Computed values

Compound, Symmetry, Functional, Magnetic moment per atom [μB/atom]
Fe2La2S5, "Cmc21, orthorhombic", r2SCAN, 0.00
Br8Na2NpTl, "P2/m, monoclinic", r²SCAN+rVV10, 0.00
Ti3Co2Ag, P4/mmm, r2SCAN, 0.48
MnNa4O6Te, "C2, monoclinic", r²SCAN+U, 0.00